formula; case; functional; remark; Ti 2p3/2 core-level binding energy (CLBE, from the surface's pre-adsorption vacuum level, aligned to one measured peak) [eV]
clean (101)-oriented anatase-type TiO₂ surface; "surface Ti atom (bonded to 5 O, and to C of the adsorbate; 0.7 Å below the adsorbate-free surface's top heavy atom) beside intact adsorbed AlMe3, adsorbate coverage of 0.86 per nm²"; r2SCAN ΔSCF on r2SCAN+rVV10 geometries; "its lab check passed, but had no case like this; its calibration, in a metal, may not carry over; less sure, as electrons probably drifted into a level that the hole pulls down; less sure for a transition metal in a compound"; 463.23